First-principles data

ZrTi₃N₂ (space group Amm2, orthorhombic) by mBEEF => mean atomic volume 13.1 Å^3/atom
CaGa₂SiPN₃ (space group Cm, monoclinic) by DFT-r2SCAN => orientationally averaged effective hole mass (harmonic average) 1.429 m_e, highest zone-center phonon frequency of the computed cell 796.0 1/cm
HfZnIn₂ (space group C2/m, monoclinic) by DFT-r2SCAN => lattice parameter a 6.087 angstrom, cell length b 6.064 angstrom, c 4.270 angstrom, ρ_calc 9.978 g/cm3, mean distance to the closest neighbouring atom 3.022 angstrom, average distance d_avg from Hf to the 12 nearest atoms 3.032 angstrom
MgZnSe2 (space group Cm) by DFT-HSE06 => bulk elastic modulus 55 GPa
TaSi₂C₃ (space group P3m1, trigonal), under uniaxial strain of +2% in the [0001] direction by DFT-r2SCAN => min. optical phonon freq. at Γ (imag. as negative) 97.36 1/cm
Sc₄Pb₃Ge (space group Cm, monoclinic) by DFT-r2SCAN => formation energy per atom -0.54 eV per atom
Li₂MgThTe₄ (space group P2/m, monoclinic) by DFT-HSE06 (remark: doubtful) => orientationally averaged effective hole mass (harmonic average) 0.541 m_e
Ca₂Au₂PSb (space group P3m1, trigonal), under 4 GPa pressure by MACE-MPA-0 (machine-learned potential) => mean atomic volume 22.1 Å^3/atom
KLu2NbO6 (space group R3) by r2SCAN+D3(BJ) => mean clamped-ion dielectric constant 3.934, mean long-wavelength refractive index 1.983, refractive index difference n_e − n_o -0.054
HgZn₄S₅ (space group I4̄m2, tetragonal) by PET-MAD-S 1.6+D3(BJ) (machine-learned potential) => C44 32.95 GPa, ν_VRH 0.339, v_L (polycrystal) 4.633 km/s, isotropic aggregate V_S 2.286 km/s, Debye temperature Θ_D from the average sound velocity 279.5 K
BaBiSbO₆ (space group P312, trigonal) by DFT-PBEsol => formation energy per atom -1.69 eV per atom
RbYS₂ (space group P3̄m1, trigonal) by PET-OMAD-S (machine-learned potential) => formation energy per atom -1.87 eV per atom
CsYS₂ (space group R3m, rhombohedral) by DFT-PBEsol => theoretical minimum direct band gap 2.727 eV
VGa (space group Cmcm, orthorhombic), (001) in-plane biaxial strain of -1.5% by DFT-HSE06 (remark: without LO-TO splitting) => highest phonon wavenumber at q = 0 (without LO–TO splitting) 341 1/cm
GeSiO₄ (space group P2₁/c, monoclinic) by rigid-ion Morse (force field) => mean atomic volume 8.9 Å^3/atom
ZrTiNb₂N₄ (space group Pmm2, orthorhombic) by HSEsol+SOC => theoretical E_gap 0.00 eV
BaLaCuO₄ (space group I4mm, tetragonal), (001) in-plane biaxial strain of +3% by DFT-HSE06 (remark: doubtful: it relaxed to a cell whose proportions differ from the given one's by over 8%) => theoretical E_gap 0.00 eV
HfTiNiSi₃ (space group Amm2, orthorhombic) by HSE12s => electronic density of states near the Fermi level (within about 0.2 eV) 0.490 states/eV per atom
Sc₂GeSb₂Te₇ (space group P3̄m1, trigonal) by r2SCAN+rVV10 => lattice parameter a 4.200 angstrom, c 24.17 angstrom, ρ_calc 5.841 g/cm3, mean distance to the closest neighbouring atom 2.947 angstrom, minimum first-shell distance around Te 2.844 angstrom, d_max from Te to its first coordination shell 3.152 angstrom
AlGaTe₃ (space group Cc, monoclinic), (100) in-plane biaxial strain of -2% by DFT (LDA) => mean atomic volume 28.9 Å^3/atom
CaSc₂Rh₃ (space group P4/mmm, tetragonal) by DFT-r2SCAN => mean atomic volume 17.5 Å^3/atom
Ba₃CdO₄ (space group Cmmm, orthorhombic), at the lattice parameters of Ba₃SrO₄ by DFT-PBEsol => min. optical phonon freq. at Γ (imag. as negative) -123.0 1/cm, mean clamped-ion dielectric constant 5.069, mean long-wavelength refractive index 2.252
LaLuV2O8 (space group I-4m2), +1% biaxial strain in the (001) plane, other dimensions held by DFT-r2SCAN => min. optical phonon freq. at Γ (imag. as negative) 95.27 1/cm, mean clamped-ion dielectric constant 3.989, mean long-wavelength refractive index 1.997, refractive index difference n_e − n_o 0.198
YCuIn (space group P6₃/mmc, hexagonal) by DFT-PBEsol => C33 91.44 GPa, C44 48.54 GPa, unscreened plasma energy averaged over polarisation directions 5.139 eV, unscreened plasma energy in the basal plane 4.362 eV, intraband plasma frequency ω_p (E ∥ c) 6.418 eV, ⟨ρλ⟩ (orientational average) 11.53 10⁻¹⁶ Ω m²
MgPt2Zn3 (space group P6/mmm) by PET-OMat-S (machine-learned potential) => min. optical phonon freq. at Γ (imag. as negative) 29.52 1/cm
AuInS₂ (space group Pmn2₁, orthorhombic) by DFT-r2SCAN => formation energy per atom -0.39 eV per atom
Sn3MgO4 (space group Amm2), +4.5% shear strain between [010] and [100] by DFT-HSE06 => theoretical minimum direct band gap 2.936 eV
SnHgBe₂Te₄ (space group P3m1, trigonal) by PET-MAD-S 1.6 (machine-learned potential) => C11 56.48 GPa, C12 23.49 GPa, C13 24.12 GPa, C33 76.63 GPa, C44 -13.76 GPa
RbSnP (space group R3m, rhombohedral) by DFT-PBEsol (remark: doubtful) => electron band mass 0.34 m_e
Rb2NaTlI4 (space group P2/m) by AK13 => electron band mass 1.22 m_e
AuPt₂Zn (space group P4/mmm, tetragonal) by optB88-vdW => mean atomic volume 15.9 Å^3/atom
Cr2CoAl3 (space group P4/mmm) by DFT-PBEsol (remark: not the ground state) => formation energy per atom -0.15 eV per atom